the fourth intermediate in the aqueous oxidation of the Cd-Te bond of Cd(OH)(H2O)2-TeH (a cluster model of CdTe) by H2O2 (3 further explicit waters, etchant at 1 mol/L, multistep oxidation; at this point: with the bond whole and a new group other than water on the metal after the oxidant has split) was studied in B3LYP-D4/C-PCM, where its Cd–Te(leaving group) distance equals 2.907 angstrom.